Computed values

According to DFT (PBEsol), a (110) slab of Ir₅CuAl₄ [P4/mmm] (slab thickness = 6.3 Å) has an E_vac − E_F of 5.12 eV. At the SG4 level, a (10-11) slab of AgCu₈ [R-3] (slab thickness = 15.1 Å) shows an E_vac − E_F of 4.27 eV. At the r2SCAN+D3(BJ) level, a (001) slab of TaNb₂O₆ [P4₂/mnm] (slab thickness = 8.7 Å) shows an E_vac − E_F of 3.18 eV. At the r2SCAN+SOC level, a (100) slab of Hf₂IrSi₂ [Immm] (slab thickness = 5.6 Å) shows an E_vac − E_F of 4.41 eV. At the HSE06 hybrid DFT level, a (100) slab of AuCuZn₂ [Pmmn] (slab thickness = 11.0 Å) shows an E_vac − E_F of 4.68 eV. According to r2SCAN meta-GGA, a (11-20)-oriented film of LaYO₂ (thickness: approx. 13 Å, indexing: ordered cell, substitution: Lu for outermost La) has an E_vac − E_F of 2.54 eV. At the HSE06 hybrid DFT level, a (010) slab of ZrTi₄Mn [C2/m] (slab thickness = 8.9 Å) shows an E_vac − E_F of 4.07 eV. According to DFT-LDA, a (11-20) slab of HfZrBiSb [P-3m1] (slab thickness = 10.3 Å) has an E_vac − E_F of 4.03 eV. At the r2SCAN meta-GGA level, a (110) slab of Ni₄AgAl₅ [P4/mmm] (slab thickness = 8.1 Å) shows an E_vac − E_F of 4.72 eV. At the DFT (PBEsol) level, a (11-20) slab of LuScO₂ [R-3m] (slab thickness = 8.6 Å) shows an E_vac − E_F of 2.66 eV. At the HSE06 hybrid DFT level, a (100) slab of SrCd₂Ge₂ [I4/mmm] (slab thickness = 6.7 Å) shows an E_vac − E_F of 3.93 eV. According to r2SCAN meta-GGA, a (100) slab of Sc₃AsTe [P2₁/m] (slab thickness = 6.4 Å) has an E_vac − E_F of 2.80 eV. At the DFT (PBEsol) level, a (010) slab of Ta₃Al [Cmcm] (slab thickness = 4.7 Å) shows an E_vac − E_F of 4.57 eV. According to DFT (PBEsol), a (111) slab of ZrCd₃ [Pm-3m] (slab thickness = 10.0 Å) has an E_vac − E_F of 3.97 eV. According to DFT (PBEsol), a (101) slab of CrPt [P4/mmm] (slab thickness = 13.0 Å) (remark: not the ground state; doubtful: the cells may be in different spin or electronic states, so their differences needn't come from the stated change) has an E_vac − E_F of 5.23 eV. At the r2SCAN meta-GGA level, the (10-10) surface of Sc2Zn3Al [P63/mmc] (4.5 Å film) shows an E_vac − E_F of 3.62 eV. At the r2SCAN meta-GGA level, a (100) slab of HfPd₂Si₂ [I4/mmm] (slab thickness = 3.9 Å) shows an E_vac − E_F of 4.50 eV. According to DFT-LDA, the (100) surface of Au8Sn [I4/mmm] (8.8 Å film) has an E_vac − E_F of 5.06 eV. According to DFT-LDA, a (100) slab of NbSiSb [P4/nmm] (slab thickness = 5.4 Å) has an E_vac − E_F of 4.61 eV. According to DFT (PBEsol), a (110) slab of RuNi₄Al₅ [P4/mmm] (slab thickness = 6.2 Å) has an E_vac − E_F of 4.81 eV. According to SG4, a (0001) slab of TiIr₃ [P6₃/mmc] (slab thickness = 8.8 Å) has an E_vac − E_F of 4.91 eV. According to DFT (PBEsol), a (11-20) slab of Zr₂Pd₃NiAl₂ [P3m1] (slab thickness = 4.2 Å) has an E_vac − E_F of 4.44 eV. At the DFT-LDA level, a (110) slab of Hf₂TaNi [P4/mmm] (slab thickness = 11.0 Å) shows an E_vac − E_F of 3.71 eV. At the r2SCAN meta-GGA level, a (010) slab of Ru₂Co₃Ni₂ [Cm] (slab thickness = 5.3 Å) (remark: doubtful) shows an E_vac − E_F of 4.61 eV.